Computed values

Crystal & Symmetry & Functional & Result \\
\hline
Hg$_{2}$Rb$_{5}$F$_{12}$ & C2/m & DFT-HSE06 & theoretical band gap 0.1 eV \\
NaNbO2 & P63/mmc & DFT-r2SCAN & Pugh's ratio B/G 1.45; speed of longitudinal sound waves 7.44 km/s; transverse elastic wave velocity v$_{t}$ 4.46 km/s; Debye sound velocity v$_{D}$ 4.93 km/s; θ$_{Debye}$ 662 K; amorphous limit of the lattice thermal conductivity 1.9 W/(m·K) \\
Ni$_{3}$Ca$_{2}$Ge & R$\bar{3}$m & DFT-r2SCAN & nickel 3d occupation number per atom 9.0; mean energy of the filled nickel 3d states measured from the Fermi level -1.78 eV; germanium 4s occupation number per atom 1.6; mean energy of the filled germanium 4s states measured from the Fermi level -9.27 eV; germanium 4p occupation number per atom 3.6; mean energy of the filled germanium 4p states measured from the Fermi level -3.50 eV \\
RbLiZrS3 & Cmcm & DFT-r2SCAN & atomic volume 23 Å³/atom \\